| crystal | space group | functional | heat of formation [eV per atom] | measured |
|---|---|---|---|---|
| cubic NiP3 | Im-3 | PBE | -0.34 | formation enthalpy -157.8 kJ/mol (298 K, relative to white phosphorus) |
| cubic Hf3BeIn | Pm-3m | r²SCAN | 0.03 | - |
| trigonal Nd2Zn4Ga2As7 | P-3m1 | r²SCAN | -0.69 | - |
| hexagonal TiWC2 | P6_3/mmc | r²SCAN | -0.38 | - |